Simulation summary

crystal	symmetry	method	result
trigonal Al3SbTe6 (11-20) surface	P-31c, trigonal	r2SCAN+rVV10	surface energy σ 0.27 J m-2
rhombohedral ThNF	R-3m, rhombohedral	r2SCAN+rVV10	bulk modulus K 133 GPa
orthorhombic Mg2ZrV2O6	Pnma, orthorhombic	r2SCAN+U	elastic shear modulus 94 GPa; elastic modulus (E) 234 GPa
rhombohedral LiBeVO4	R3, rhombohedral	DD-r2SCANH	lowest direct band-to-band transition energy minus band gap in DD-r2SCANH 0.00 eV
ZrTc4Ge2	R-3m	r2SCAN meta-GGA	enthalpy of formation -0.17 eV/atom
rhombohedral KNaBa7Al12O24Te	R3m, rhombohedral	r2SCAN meta-GGA	crystal density 3.51 g cm⁻³; energy relative to the most stable decomposition products 14 meV atom⁻¹; cohesive energy 5.94 eV/atom
rhombohedral CsSc3Te4	R-3m, rhombohedral	r2SCAN meta-GGA	crystal density 5.29 g cm⁻³; energy relative to the most stable decomposition products 39 meV atom⁻¹; cohesive energy 4.10 eV/atom; N(EF) 0.55 per eV per atom
orthorhombic WF4	Immm, orthorhombic	r2SCAN+rVV10	enthalpy of formation -2.56 eV/atom